| crystal | symmetry | system | theory | remark | result |
|---|---|---|---|---|---|
| amorphous In-Ga oxide (In:Ga = 1:5) | - | O atom (bonded to 1 In and 2 Ga at 1.80 to 2.07 Å), defect-free, quenched sample 8 | HSE06 on r2SCAN geometries | such values missed their lab check; a learned potential made the glass | ¹⁷O NMR quadrupolar coupling parameter C_Q 5.19 MHz |
| Ru | Fm-3m | in tension along [110], other stresses relaxed | DFT-PBEsol | past the first instability in r2SCAN | true tensile stress at 5% strain 21.6 GPa; true tensile stress at 7.5% strain 29.7 GPa; true tensile stress at 10% strain 35.5 GPa; true tensile stress at 12.5% strain 39.4 GPa; true tensile stress at 15% strain 40.9 GPa; true tensile stress at 16.2% strain 40.8 GPa |